Compound	Case	Method	Remark	Result
CH<sub>3</sub>NC(ads) → CH<sub>3</sub>N(ads) + C(ads) on Mo(321)	-	rev-vdW-DF2	not checked against measurements	reaction energy at infinite separation of the adsorbed species -0.62 eV
OH-terminated amorphous SiO<sub>2</sub> (4.1 OH nm⁻²)	reaction [C2H3O2]* + WF6 → F* + [C2H3O2]WF5 at a full inhibitor layer of acetic acid (bound by AcOH + OH* → C2H3O2* + H2O; 3.4 per nm²), 1.45 nm² supercell	HSE06-D3(BJ)//r2SCAN+rVV10	not checked against measurements; one patch of a glass that a learned potential made; the slab has a lower form	adsorbed-product state energy with respect to the isolated reactants -0.97 eV; E(separated products) − E(separated reactants) 0.07 eV